First-principles data

a single Pt adatom on Mo(110) under 3% of biaxial compression; r²SCAN+rVV10; minimum adatom–Mo distance at the TS of the lowest-barrier hop: 2.47 angstrom; adatom z coordinate at the saddle point of the easiest hop, with the clean surface's topmost atom at z = 0: 2.02 angstrom; net atomic charge from Bader analysis at the saddle of the easiest hop: -0.75 e; adatom local spin magnetic moment, magnitude, by Hirshfeld analysis at the saddle of the minimum-barrier hop: 0.00 Bohr magnetons